DFT results

Calculations on rhombohedral AuNaF2 (R-3m, No. 166) with PBEsol yield a volume of 14.9 Å3/atom.
With N12, we obtain for half-Heusler RuZrTe (uniaxial strain ε = +1.6% along [111]) a computed bandgap energy of 1.07 eV.
With LDA, we obtain for triclinic HgZn3Ca4As4 (P1, No. 1) (remark: doubtful: it includes the strain energy of another functional's geometry) a ΔEf of -0.78 eV atom⁻¹.
With r²SCAN+D3(BJ)-ATM, we obtain for monoclinic CdCu2SiS2Te2 (C2, No. 5) (remark: without LO-TO splitting) a highest Γ-point phonon frequency of 472 cm⁻¹.
Calculations on PbSn4Te5 (R-3m) with r2SCAN (remark: without LO-TO splitting) yield a highest Γ-point phonon frequency of 132 cm⁻¹.
With HSE06, we obtain for Au2CuAl (P4/mmm) (remark: doubtful: it includes the strain energy of another functional's geometry) a ΔEf of -0.28 eV atom⁻¹.
Calculations on monoclinic RuSe2 (C2/m, No. 12) (under +2.4% shear between [001] and [010]) with r²SCAN+D3(BJ) yield a mean nearest-neighbour (NN) spacing of 2.401 Å, a minimum distance from Se to its nearest neighbors of 2.359 Å and a longest center-to-vertex distance in the Se coordination polyhedron of 2.567 Å.
Calculations on CsTlGeCl5Br (Imm2) with MVS yield an average electron effective mass of 0.59 m₀.